Computed values

At the DFT-PBE level, tetragonal TiAgAl2 intermetallic (No. 123) (pressurized to 1.5 GPa) (remark: without LO-TO splitting) shows a highest phonon wavenumber at q = 0 (without LO–TO splitting) of 329 cm^-1.

At the DFT-PBE level, a nanosheet of RhO2 (rhodium dioxide) (both in-plane lattice constants changed by -2%) (remark: without LO-TO splitting) shows a highest phonon wavenumber at q = 0 (without LO–TO splitting) of 551 cm^-1.

According to MACE-MPA-0 (machine-learned potential), orthorhombic cadmium vanadium oxide (CdVO3) (No. 65) (remark: without LO-TO splitting) has a highest phonon wavenumber at q = 0 (without LO–TO splitting) of 840 cm^-1.

According to PET-OMAD-S (machine-learned potential), HfZn3 (Pm-3m) (remark: without LO-TO splitting) has a highest phonon wavenumber at q = 0 (without LO–TO splitting) of 165 cm^-1.